DFT results

* HF3 (P21/m): ωB97X onset of strong absorption (10 per μm) 11.54 eV, reflectance at 589 nm 1.250 %, refractive index at 589 nm 1.252, extinction coefficient at 589 nm 0.000, refractive index at 193 nm 1.276, extinction coefficient at 193 nm 0.000
* Cl<sub>3</sub>OP (Pmn2<sub>1</sub>, No. 31): r2SCAN+D3(BJ) onset of strong absorption (10 per μm) 6.291 eV, reflectance at 589 nm 6.260 %, refractive index at 589 nm 1.667, extinction coefficient at 589 nm 0.000, refractive index at 193 nm 2.143, extinction coefficient at 193 nm 0.209
* Al<sub>5</sub>Ga<sub>3</sub>N<sub>8</sub> (C222, No. 21): hybrid DFT (HSE06) onset of strong absorption (10 per μm) 6.021 eV, reflectance at 589 nm 15.30 %, refractive index at 589 nm 2.285, extinction coefficient at 589 nm 0.000, refractive index at 193 nm 2.903, extinction coefficient at 193 nm 0.261
* SiSn (P63mc): TASK onset of strong absorption (10 per μm) 2.341 eV, reflectance at 589 nm 36.95 %, refractive index at 589 nm 4.090, extinction coefficient at 589 nm 0.204, refractive index at 193 nm 0.971, extinction coefficient at 193 nm 2.567